Calculated properties

We ran transition-state theory on rev-vdW-DF2//r²SCAN+rVV10 on tetrakis(dimethylamido)hafnium adsorbed on a full inhibitor layer of butanethiol (bound by BuSH → C4H9S* + H*; 0.7 per nm²) on dried a-SiO2 with strained, exposed Si sites and 1.4 free OH/nm² (1.45 nm² supercell) (remark: not checked against measurements; one patch of a glass that a learned potential made; the slab has a lower form; with estimated vibrations) and found that its Arrhenius activation energy for molecular desorption (250 °C) is 1.68 eV, its log10 of the rate constant for non-dissociative desorption in s⁻¹ at 150 °C is 4.4, its log10 of the rate constant for non-dissociative desorption in s⁻¹ at 250 °C is 8.3 and its log10 of the rate constant for non-dissociative desorption in s⁻¹ at 350 °C is 10.9.